First-principles data

Rb₃BiO₃ (rubidium bismuth oxide) (space group P2₁3)
functional: DFT-HSE06
calculated energy gap: 4.25 eV

AgZn3 (space group P63/mmc)
functional: DFT-r2SCAN
√⟨v_F²⟩: 14.65 10⁵ m/s
a-axis plasma energy ħω_p: 8.84 eV
unscreened plasma frequency along b: 8.84 eV
plasma frequency along the c axis: 8.86 eV